Computed values

crystal	symmetry	case	method	result
trigonal CoAg2Al	P3m1	ferromagnetic	DFT-LDA	computed band gap E_g 0.0 eV
Mn3CuZn4	Cmmm	-	DFT-LDA	net magnetization 1.0 μB/atom